Computed values

Bi<sub>5</sub>MgTh<sub>3</sub> (P6<sub>3</sub>/mcm, hexagonal) | r²SCAN+rVV10 | largest atom-resolved magnetic moment 0.06 μ_B | magnetization 0.01 T | magnitude of the spin polarisation of the Fermi-level density of states 54 %
AgIn<sub>5</sub>Te<sub>8</sub> (C2, monoclinic) | the study of doping limits (r²SCAN+rVV10, against HSE06's band edges) | depth of the n-type pinning level below the bottom of the conduction band -0.022 eV | p-type doping limit relative to the valence band maximum 0.19 eV
B<sub>6</sub>LaPt<sub>12</sub> (Cmc2<sub>1</sub>, orthorhombic) | DFT (r2SCAN) | elongation of the Wulff polyhedron 1.02 | flatness of the Wulff construction 1.027 | percentage of total facet area from the dominant form in the equilibrium morphology 26 % | average surface energy of the equilibrium crystal shape 1.31 J/m² | formation energy of a 5 nm nanoparticle -0.270 eV atom⁻¹ | Wadell sphericity of the Wulff polyhedron 0.95
Zr4SiC2 (Cmcm), (130) surface | r²SCAN+rVV10 | E<sub>surf</sub> 1.98 J/m²
CuPSe (Pnma, orthorhombic) | DFT (r2SCAN) | total magnetic moment per atom 0.00 μB per atom
Ti63Bi (Fmm2) | DFT-PBEsol | bulk modulus B<sub>0</sub> 119 GPa
gadolinium scandate (P6<sub>3</sub>cm, hexagonal), neutral vacancy on the Gd sublattice, Gd-rich limit | DFT (r2SCAN) | defect formation energy 14.08 eV
cubic double perovskite Ba<sub>2</sub>O<sub>6</sub>ReZn, neutral vacancy on the O sublattice, O-rich limit | DFT (r2SCAN) | defect formation energy 4.84 eV
HfN<sub>4</sub>Y<sub>4</sub> (I4/m, tetragonal) | DFT (r2SCAN) | calculated density 6.93 g/cc | signed distance to the hull of all other phases (positive above) 82 meV per atom | atomization energy per atom 6.35 eV atom⁻¹ | DOS at E<sub>F</sub> 0.41 per eV per atom
Ge<sub>2</sub>O<sub>6</sub>Sn (Pbcn, orthorhombic) | r²SCAN+rVV10 | ΔH<sub>f</sub> -1.89 eV atom⁻¹
CoGa<sub>15</sub>O<sub>48</sub>Si<sub>16</sub> (P31m, trigonal) | PBE0 (remark: the magnetic order is undecided) | largest atom-resolved magnetic moment 2.35 μ_B | magnetization 0.03 T
Bi<sub>7</sub>O<sub>18</sub>Ta<sub>3</sub> (C2/m, monoclinic), Mo substituting for Ta | the study of a defect (r²SCAN, against HSE06's band edges) | defect formation enthalpy at mid-gap E<sub>F</sub> under the growth conditions most favourable to the defect 0.19 eV
Gd2Hf2O7 (Fd-3m) | r²SCAN+U, at the ground state's structure | estimated energy of the trivalent cerium 5d state below the bottom of the conduction band -0.33 eV
AlHf<sub>2</sub>Mn<sub>8</sub>Nb (P3m1, trigonal) | DFT (r2SCAN) | ΔH<sub>f</sub> -0.13 eV atom⁻¹
Ni8Ir2Ge (C2/m), (51-1) surface | DFT (r2SCAN) | work function 5.09 eV
Ca2Fe2O7 (Fd-3m) | r²SCAN+U | bulk modulus B<sub>0</sub> 143 GPa